Formula; Case; Theory; Hf-N Wiberg bond order (bond to the leaving group); Intrinsic atomic orbital charge on the central Hf [e]; Intrinsic atomic orbital charge on the leaving N [e]
first intermediate in the aqueous cleavage of the Hf-N bond of HfF3-NHHf(OH)3 (a cluster model of the oxidised surface of a nitride of Hf) by H2O2 (keeping its O-O bond); "3 further explicit waters, etchant at 1 mol/L, a path on which the metal first binds the new group; at this point: with the bond whole and a new group other than water on the metal"; ωB97M-V/SMD//B3LYP-D4; 0.44; 1.84; -0.98